When the band of the antisymmetric deformation of CH3 bonded to C (2 modes per cell) at the reacting site before the step O-Ru(EtCp)* + N2H4 → O-Ru(NHNH2)* + EtCpH (earlier: Ru(EtCp)(dmpd) binds at O-H and loses dmpd as Hdmpd; dmpd = 2,4-dimethylpentadienyl) on α-cristobalite SiO2(101) with 4.9 single silanols per nm² (1.6 nm² cell) is calculated with rev-vdW-DF2 (remark: not checked against measurements), the infrared intensity per cell for polarization perpendicular to the surface is 5.3 km/mol.

We ran PBEsol on the band of the antisymmetric deformation of SnH3 bonded to Ge (2 modes per cell) at the reacting site after the step SnH4(g) → SnH3* + H* (at neighbouring atoms of two dimers in one row (bare Ge and bare Ge)) on clean 2×1-reconstructed Si(001) surface (2.4 nm² cell) (remark: not checked against measurements; the product may have lower forms; rough, from few k-points) and found that its total in-plane IR intensity per cell (both components added) is 120 km/mol.